Calculated properties

At the r²SCAN ΔSCF on r²SCAN+rVV10 geometries level, a C atom (in CH3; bonded to 3 H, and to Pt of the surface) of the adsorbed product of the step AlMe2(OiPr) → AlMe(OiPr)* + Me* on adsorbate-free Pt (111) facet (areal coverage of 0.94 per square nanometer) (remark: its lab check passed, but had no case like this; the program warned about the relaxation's electronic state; the product may have lower forms) shows a C 1s binding energy (referenced to the Fermi level, calibrated to one measured line) of 282.87 eV.
At the DFT-PBEsol level, the band of the bend of SiH bonded to three Si (4 modes per cell) beside the reacting site before the step Ge2H6(g) → GeH3* + GeH3* (at two bonded surface atoms (bare Ge and bare Ge)) on otherwise H-passivated (110) surface of Si (supercell cross-section 1.3 nm²) (remark: not checked against measurements) shows an IR intensity per cell with the field normal to the surface of 1.6 km/mol.
At the r²SCAN+rVV10//rev-vdW-DF2 level, the reaction of adsorbed H2O with adsorbed Br to form adsorbed HBr and adsorbed OH on the Si-terminated (110) facet of Mo5Si3 (remark: not checked against measurements) shows a reaction energy for separately adsorbed reactants and products of 1.03 eV.
At the DFT-r2SCAN level, PtAl2 (No. 225) (fluorite structure, strained along the (110) plane normal with transverse dimensions clamped) (remark: past the first instability in r2SCAN) shows an interatomic distance of the most elongated Pt-Al neighbor pair at 18% strain in tension of 2.838 Å, an interatomic distance of the most elongated Pt-Al neighbor pair at 21% strain in tension of 2.895 Å, an interatomic distance of the most elongated Pt-Al neighbor pair at 24% strain in tension of 2.955 Å and an interatomic distance of the most elongated Pt-Al neighbor pair at 27% strain in tension of 3.013 Å.
At the r²SCAN-D4/SMD//B3LYP-D4 level, the aqueous cleavage of the Ga-N bond of Ga(OH)2(H2O)-NHGa(OH)2(H2O) (a cluster model of GaN) by HCl (3 further explicit waters, etchant at 1 mol/L, its parts already together, a path on which the metal first binds the new group) (remark: this method missed its lab check; includes the metal's uptake of water; the metal may hold too few waters; forms with a further bridge, which can be much lower, were left out) shows a Gibbs free energy of the reactant complex relative to the separated reactants at 25 °C of -35.2 kJ/mol.
At the HSE06-D3(BJ)//r²SCAN+rVV10 level, the etch step CCl4(g) → CCl2 (near the surface, with no covalent bond to it) + Cl (on 1 Ge) + Cl (on 1 Si) (CCl4 breaking its C-Cl bond) on bare Si0.5Ge0.5(100) with buckled dimers (p(2×2)) (supercell cross-section 1.22 nm²) (remark: not checked against measurements; one random arrangement of the alloy) shows an E_product,min − E_reactants for the same dissociation, product bonding not necessarily as written of -3.67 eV.
At the r²SCAN+rVV10 on r²SCAN geometries level, amorphous HfO2 with one added Zn atom (charge state q = 0, lowest-energy site per supercell, averaged over supercells) (remark: not checked against measurements; a learned potential made the glass; charge or spin leaves the guest in some cells; the glass settled further in some cells) shows a formation energy in the Zn-rich limit (bulk Zn reference) of 1.61 eV and a formation energy with μ_Zn set to the energy of an isolated Zn atom of -0.08 eV.
At the r²SCAN+rVV10 level, a surface O atom (bonded to 3 Cu, and to Si of the adsorbate; 0.2 Å above the adsorbate-free surface's top heavy atom) beside reacted Si2Cl6 (split into Cl4Si2 (on Cu and O) and 2 × Cl (on Cu)) on pristine Cu2O (111) facet (areal coverage of 0.81 per square nanometer) (remark: another termination may be more stable; the surface is metastable, as it has a lower form; other products may be lower) shows a shortest O–Cu bond length of 1.87 Å, a maximum bond distance r_max(O–Cu) of 2.31 Å and an O(surface)-Si(adsorbate) bond distance of 1.64 Å.
At the rev-vdW-DF2 level, gaseous Ir(C5Me5)(cod) (from the crystal structure (P21/c, Z = 4, primitive cell), Co-analogue packing assumed (hypothetical)) shows a lowest ω_harm of 12 cm-1.
At the HSE06 ΔSCF on r²SCAN+rVV10 geometries level, an O atom (bonded to C, and to Zr of the surface; O-C 1.29 Å, O-surface Zr 2.16 Å) of intact adsorbed CoCp(CO)2 on bare monoclinic ZrO2(-111) (coverage 0.75 per nm²) (remark: its lab check passed, but had no case like this; less sure, as electrons probably drifted into a level that the hole pulls down) shows an O 1s binding energy (referenced to the vacuum level of the adsorbate-free surface, calibrated to one measured line) of 536.04 eV and a ΔE_B(O 1s) relative to the substrate line of 0.86 eV.
According to DFT-HSE06, an N dangling bond (backed by three Ga) with added H near the interface of Si3N4 on GaN(1-100) (1.1 Å into the GaN from interface 2) (remark: one site in one model; a lower structure may be missing; not checked against measurements) has an energy required to remove the H atom to a free neutral atom at fixed defect charge 0 of 4.70 eV, a H BE w.r.t. isolated atom (Fermi level at GaN VB maximum, positive = bound) of 4.70 eV, a H removal energy referenced to the free atom at E_F = (E_c + E_v)/2 of GaN (positive if bound) of 4.65 eV and an energy released on binding a free H atom with the Fermi level at the bottom of the GaN conduction band of 3.05 eV.
At the r²SCAN ΔSCF on r²SCAN+rVV10 geometries level, a Si atom (in BrSi; bonded to Br, and to 4 Co of the surface) of reacted SiBr4 (split into BrSi (on Co) and 3 × Br (on Co)) on adsorbate-free Co (0001) facet (areal coverage of 1.19 per square nanometer) (remark: its lab check passed, but had no case like this; other products may be lower) shows a Si 2p3/2 binding energy (referenced to the Fermi level, calibrated to one measured line) of 99.50 eV.
According to PBEsol on HSE06 geometries, silicon-site ruthenium in 4H-SiC (4H polytype, charge +1, spin 1/2, on the hexagonal site of Si, about C1 symmetry, nucleus: Si with 4 C at 1.87 to 1.90 Å, 3.11 Å from the atom with the most spin) (remark: sensitive to the k-mesh; rough, as it's sensitive to the k-mesh; the isotropic part lacks core polarization) has a Fermi-contact hyperfine coupling a for silicon-29 of -21.1 MHz and an anisotropic ²⁹Si hyperfine constant b (A∥ = a + 2b) of -2.98 MHz.
At the CCSD(T)//ωB97X-D3(BJ) level, gaseous CoI(CO)3 (name: tricarbonyliodocobalt) (remark: not checked against measurements; a large triples correction; a ground state's spin is unsure; spin-contaminated) shows an adiabatic electron affinity of 2.39 eV.
At the DFT-HSE06 level, interstitial O in HfZrO4 (Pc) (net spin 0 μB at charge +2 and 1 μB at charge +1, in a metastable form at charge +2) (remark: one charge is never the lowest (negative U); the host itself traps this carrier about as well) shows a (2+/1+) CTL above the VBM of 0.40 eV and a (2+/1+) CTL below the CBM of 5.22 eV.
At the HSEsol level, the complex formed by silicon-site germanium and a copper interstitial defect in alpha-quartz SiO2 (No. 154) (lowest-energy configuration for each charge state) (remark: the supercell may bias an open shell's anisotropy; not checked against measurements) shows a strain derivative of the defect formation energy, dE_f/dε, for biaxial tension in the (001) plane, q = +2, E_F at the VBM of -24 meV/%, a strain derivative of the defect formation energy for uniaxial stress along [100] (tensile strain positive), charge state +2, E_F at the VBM, minimum over defect orientations of -41 meV/% and a formation energy change per unit tensile strain under [100] uniaxial stress, highest value over orientations, q = +2, E_F at the valence band maximum of 17 meV/%.